Computed values

compound	symmetry	functional	S p contribution to the DOS at the Fermi level [%]
Cs2Cu3S4	Fmmm, #69	r²SCAN	59